{"compound": "CaZr2Ir2", "space_group": "#139", "system": "(001) in-plane biaxial strain of +1.5%", "method": "HSE06 hybrid DFT", "near-Fermi-level density of states (DOS, window half-width ≈ 0.2 eV) [states/eV per atom]": 0.582, "strain energy per atom [meV/atom]": 5.165, "mean biaxial stress (tension positive) [GPa]": 2.333}
{"compound": "BaAuAlGe2", "space_group": "#107", "method": "WC", "near-Fermi-level density of states (DOS, window half-width ≈ 0.2 eV) [states/eV per atom]": 0.351}
{"compound": "Hf2Ti2As", "space_group": "#164", "method": "DFT (PBEsol)", "remark": "doubtful: the average over energy may be far from the value at the Fermi level itself, and can even change the other way", "near-Fermi-level density of states (DOS, window half-width ≈ 0.2 eV) [states/eV per atom]": 0.884}
{"compound": "TaMo2SiC4", "space_group": "#156", "method": "HSE06 hybrid DFT", "near-Fermi-level density of states (DOS, window half-width ≈ 0.2 eV) [states/eV per atom]": 0.099}
{"compound": "Zr4CdGa", "space_group": "#97", "system": "uniaxial strain ε = -2% along [110]", "method": "r2SCAN meta-GGA", "near-Fermi-level density of states (DOS, window half-width ≈ 0.2 eV) [states/eV per atom]": 1.152, "strain energy per atom [meV/atom]": 2.270, "uniaxial stress (tension positive) [GPa]": -1.383}
{"compound": "CoPt2Cu", "space_group": "#123", "method": "PBEsol+SOC", "near-Fermi-level density of states (DOS, window half-width ≈ 0.2 eV) [states/eV per atom]": 0.806, "largest local magnetic moment (spin contribution) [μB]": 1.942, "largest orbital moment magnitude on any atom [μB]": 0.064}
{"compound": "1T-tantalum(IV) sulfide", "system": "uniaxial strain ε = +1.2% along [11-20]", "method": "HSE06+D3(BJ)", "near-Fermi-level density of states (DOS, window half-width ≈ 0.2 eV) [states/eV per atom]": 0.410, "Fermi-surface average of v_F [10⁵ m/s]": 6.357, "strain energy per atom [meV/atom]": 1.469, "uniaxial stress (tension positive) [GPa]": 2.306}
{"compound": "LaPd2Al", "space_group": "#166", "method": "MS2", "near-Fermi-level density of states (DOS, window half-width ≈ 0.2 eV) [states/eV per atom]": 0.549, "Fermi-surface average of v_F [10⁵ m/s]": 5.346}
{"compound": "MoReSi", "space_group": "#189", "method": "BLYP", "near-Fermi-level density of states (DOS, window half-width ≈ 0.2 eV) [states/eV per atom]": 0.515}
{"compound": "InCuSb", "space_group": "F-43m", "method": "LDA (VWN)", "remark": "doubtful", "near-Fermi-level density of states (DOS, window half-width ≈ 0.2 eV) [states/eV per atom]": 0.456, "Fermi-surface average of v_F [10⁵ m/s]": 9.604}
{"compound": "CoGeN2", "space_group": "P63/mmc", "method": "HSE06 hybrid DFT", "near-Fermi-level density of states (DOS, window half-width ≈ 0.2 eV) [states/eV per atom]": 0.432}
{"compound": "ScGe2GaSe5", "space_group": "#156", "method": "r2SCAN+rVV10", "near-Fermi-level density of states (DOS, window half-width ≈ 0.2 eV) [states/eV per atom]": 0.315}